- tetragonal SrTiO3 [I4/mcm], Ru on Ti's site, charge -1, spin 1/2, about C4h symmetry, nucleus: Ti with 6 O at 1.90 to 1.99 Å, 3.88 Å from the atom with the most spin, mean of 4 alike: r2SCAN on HSE06 geometries (remark: not checked against measurements; some of the distortion may be the host's own; the sign means little, as η is near 1) quadrupole coupling constant eQV_zz/h for titanium-47 4.57 MHz